r2SCAN+rVV10 run on H2MnO2, neutral O vacancy in a sheet, 35-atom cell, from the pure elements (remark: not the ground state; doubtful: it includes the strain energy of another functional's geometry) finished: defect formation energy = 3.7 eV
PET-MAD-S 1.6 (machine-learned potential) run on Hf4TaS6Te4 [P-3m1], neutral Te interstitial, 45-atom cell, from the pure elements (remark: doubtful: it includes the strain energy of another functional's geometry) finished: defect formation energy = 3.2 eV